Task: estimate the mTASK result for the (11-20) surface plane of FrLuS2 [R-3m] (film thickness 6.0 Å).
Answer: VBM depth below vacuum 3.65 eV

Q: What does r2SCAN+rVV10 give for a neutral nitrogen interstitial in HfZr3V2N6 [P-1] (24 atoms/cell)?
A: The density of states N(E) averaged over approximately E_F ± 0.4 eV is 0.325 states/eV per atom.

Task: estimate the r2SCAN result for a neutral indium-on-gallium antisite (site 1 of 2) in In2GaSe2S [P3m1] (36-atom simulation cell, with respect to the elemental phases) (remark: doubtful: it includes the strain energy of another functional's geometry).
Answer: defect formation energy -0.03 eV

Q: What does r2SCAN+SOC give for a bromine-on-carbon substitution in P-Ti3AlC (doped with 14.3% bromine)?
A: The density of states N(E) averaged over approximately E_F ± 0.4 eV is 0.794 states/eV per atom.

Q: What does vdW-DF3-opt1 give for the (110) surface of B19 WIr [Pmma] (10.5 Å film)?
A: The density of states N(E) averaged over approximately E_F ± 0.2 eV is 0.829 states/eV per atom.

Task: estimate the PBEsol result for a palladium-on-silver substitution in BaAgIn6 [P4/mmm] (1 in every 4 substituted).
Answer: density of states N(E) averaged over approximately E_F ± 0.4 eV 0.340 states/eV per atom

Q: What does PBEsol give for a (100) surface slab of Mn2Ga5 (film thickness ~9 Å)?
A: The a is 2.648 Å, the lattice parameter b is 8.651 Å, the average nearest-neighbor distance ⟨d_NN⟩ is 2.538 Å and the distance between the outermost atomic planes is 8.073 Å.

Q: What does HSE06 give for KCaClBr2 [Cmcm]?
A: The cell volume per atom is 31.4 Å^3/atom.